When Be at the B position in chalcopyrite CuBSe2 is calculated with HSE06, the transition level above valence band (0/-1) is 0.07 eV and the transition level below conduction band (0/-1) is 2.33 eV. When an interstitial F atom in zincblende GeSi is calculated with DD-RSH-CAM, the transition level above valence band (+1/-1) is 0.34 eV and the transition level below conduction band (+1/-1) is 0.67 eV. We ran r²SCAN on the Hf–Cl complex (Hf_Al–Cl_O) in corundum (Al2O3) (remark: Cl_O–Hf_Al(0) is lower with its parts further apart) and found that its transition level above valence band (+1/0) is 6.23 eV. We ran HSE06 on the La vacancy in half-Heusler BiPdLa and found that its transition level above valence band (0/-1) is 0.00 eV, its transition level below conduction band (0/-1) is 0.48 eV, its transition level above valence band (-1/-2) is 0.04 eV, its transition level below conduction band (-1/-2) is 0.44 eV, its transition level above valence band (-2/-3) is 0.08 eV and its transition level below conduction band (-2/-3) is 0.40 eV. We ran HSE06 on Sn at the Bi position in Bi2Se3 (space group No. 12) (site 4i at 0.02 0 0.29) (remark: further charges may be stable) and found that its transition level above valence band (+1/-1) is 0.56 eV and its transition level below conduction band (+1/-1) is 0.29 eV. When C at the La position in amorphous LaO (atomic ratio La:O = 40:60) (mean over sites) is calculated with r²SCAN (remark: the same calculation in HSE06 failed its lab check; a learned potential made the glass), the transition level above valence band (+1/0) is 3.33 eV, the transition level above valence band (0/-1) is 1.86 eV and the transition level above valence band (+1/-1) is 2.59 eV. When Pt vacancy in PtS2 (space group R-3m) is calculated with HSE06 (remark: further charges may be stable), the transition level above valence band (+1/0) is 0.44 eV, the transition level below conduction band (+1/0) is 1.63 eV, the transition level above valence band (0/-1) is 1.65 eV, the transition level below conduction band (0/-1) is 0.42 eV, the transition level above valence band (-1/-2) is 1.83 eV and the transition level below conduction band (-1/-2) is 0.24 eV. When the Zn vacancy in ZnBa2O3 (space group No. 15) is calculated with HSE06, the transition level above valence band (+2/+1) is 0.74 eV and the transition level below conduction band (+2/+1) is 3.67 eV. When F at the Se position in SnCdAg2SeS3 (space group No. 8) is calculated with HSE06 (remark: further charges may be stable), the transition level above valence band (+1/-1) is 1.06 eV and the transition level below conduction band (+1/-1) is 0.06 eV. When Mn at the Sn position in SnAlSbO6 (space group No. 163) is calculated with r2SCAN with HSE06 band edges (remark: further charges may be stable), the transition level above valence band (0/-1) is 2.50 eV and the transition level below conduction band (0/-1) is 1.06 eV.